Task: estimate the RPBE ΔSCF on r2SCAN+rVV10 geometries result for a surface Ni atom (bonded to H and 4 Si, and to Al of the adsorbate; 0.1 Å above the adsorbate-free surface's top heavy atom) beside reacted AlHMe2 (split into CH4Al (on Ni and Si) and CH3 (on Si)) on pristine NiSi(010) in the Pnma setting with b as the smallest lattice parameter (coverage 0.89 per nm²) (remark: its lab check passed, but had no case like this; the thin slab distorts; the surface is metastable, as it has a lower form; its calibration, in a metal, may not carry over; other products may be lower).
Answer: core-level Ni 2p3/2 binding energy (from the Fermi level, calibrated to one measured line) 853.43 eV